First-principles data

At the DFT-r2SCAN level, K5SiN3 (No. 2) shows an atomic volume of 37 Å3/atom.
At the DFT-r2SCAN level, ScInN (Pmmn) shows an atomic volume of 16 Å3/atom.
At the DFT-r2SCAN level, Pd3InSi4 (No. 191) shows an atomic volume of 20 Å3/atom.
At the r2SCAN+rVV10 level, Si3S4 (No. 5) shows an atomic volume of 22 Å3/atom.
According to r2SCAN+rVV10, In4As2Se3 (P1) has an atomic volume of 28 Å3/atom.
At the DFT-r2SCAN level, ZrTaN3 (No. 20) shows an atomic volume of 11 Å3/atom.
According to DFT-r2SCAN, MgTi2Au (No. 139) has an atomic volume of 17 Å3/atom.
According to r2SCAN+rVV10, MgAuScSiS4 (No. 148) has an atomic volume of 20 Å3/atom.
At the DFT-r2SCAN level, Co13Ir2Pd2B2 (No. 10) shows an atomic volume of 11 Å3/atom.
According to HSEsol, BaSb2Te4 (No. 62) has an atomic volume of 34 Å3/atom.
At the r2SCAN+rVV10 level, LaRhCuZn (No. 51) shows an atomic volume of 18 Å3/atom.
At the DFT-r2SCAN level, La2AlWN5 (No. 9) shows an atomic volume of 15 Å3/atom.
According to r2SCAN+rVV10, Cu2SnO5 (No. 63) has an atomic volume of 12 Å3/atom.
According to DFT-r2SCAN, Lu2RuO5 (No. 194) has an atomic volume of 13 Å3/atom.
At the r2SCAN+U+rVV10 level, CoSn2O2F3 (No. 12) shows an atomic volume of 14 Å3/atom.
At the DFT-r2SCAN level, YTiN2 (No. 12) shows an atomic volume of 12 Å3/atom.